Computed values

According to HSE06 ΔSCF on r2SCAN+rVV10 geometries, a Cl atom (bonded to Hf; one of 4 alike) of intact adsorbed HfCl4 on NH2/H-terminated Si(100)-(2×1) (one of each per dimer, all NH2 on the same side of the dimer row) (coverage 0.85 per nm²) (remark: its lab check passed, but had no case like this) has an E_B(Cl 2p3/2) (adsorbate-free surface E_vac = 0, calibrated to one experimental line) of 202.71 eV.
According to r2SCAN ΔSCF on r2SCAN+rVV10 geometries, a Cl atom (in CH3AlCl; bonded to Al; accepting an H bond from O) of the adsorbed product of the step O-H* + AlMe2Cl → O-AlMeCl* + CH4 on hydroxylated alpha-phase Al2O3 (0001) with 15.3 × 10¹⁴ bridging OH groups per cm² (coverage 0.73 per nm²) (remark: its lab check passed, but had no case like this; the product may have lower forms) has an E_B(Cl 2p3/2) (adsorbate-free surface E_vac = 0, calibrated to one experimental line) of 202.02 eV.
According to PBEsol ΔSCF on r2SCAN+rVV10 geometries, a Cl atom (in AlCl3; bonded to Al; one of 6 alike) of reacted Al2Cl6 (split into 2 × AlCl3 (on O)) on α-cristobalite SiO2(101) with 4.9 single silanols per nm² (coverage 0.61 per nm²) (remark: its lab check passed, but had no case like this; other products may be lower) has an E_B(Cl 2p3/2) (adsorbate-free surface E_vac = 0, calibrated to one experimental line) of 204.78 eV.